Computed values

When the (11-20) surface of ScRhZrRuTe2 [R3m] is calculated with r²SCAN, the adsorption energy of intact CH4 (r²SCAN) is -0.24 eV.